* Al3MoRu2 (P4/mmm): RPA@r2SCAN formation energy -0.47 eV/atom
* BaGe5 (P6/mmm): DFT-LDA (remark: doubtful: it includes the strain energy of another functional's geometry) formation energy -0.22 eV/atom
* AgCu8 (P-31m): GGA-PBEsol formation energy 0.04 eV/atom
* MoRu3 (Pmm2): RPA@r2SCAN formation energy -0.04 eV/atom
* Ti4Si5Ge3 (Cm): rMS-RPBEl (remark: doubtful: it includes the strain energy of another functional's geometry) formation energy -0.48 eV/atom
* Al2O4Sn (Cmcm): SevenNet-l3i5+D3(BJ) (machine-learned potential) formation energy -2.29 eV/atom
* Pt4W (I4/m): SevenNet-l3i5 (machine-learned potential) formation energy -0.31 eV/atom
* Li8SF6 (R-3): SCAN (remark: doubtful: it includes the strain energy of another functional's geometry) formation energy -2.77 eV/atom
* F4ORe (C2/c): rev-vdW-DF2 (remark: doubtful: it includes the strain energy of another functional's geometry) formation energy -2.04 eV/atom
* Ba3GeTe4 (P4/mmm): GGA-PBEsol formation energy -1.23 eV/atom
* Al5Ru3Ti (Imm2): DFT-LDA (remark: doubtful: it includes the strain energy of another functional's geometry) formation energy -0.30 eV/atom
* FeGaRu (P1): MACE-MPA-0 (machine-learned potential) formation energy -0.08 eV/atom
* Co4CuFePt6 (Pmm2): SevenNet-l3i5 (machine-learned potential) formation energy -0.12 eV/atom
* NbMoTi4Si2C8 (Pm): HSE formation energy -0.06 eV/atom
* CuMoF6 (R-3): GGA-PBEsol formation energy -2.14 eV/atom
* ordered Mg0.8Zn0.2Te (R-3m): r2SCAN+rVV10 (remark: doubtful: it includes the strain energy of another functional's geometry) formation energy -0.82 eV/atom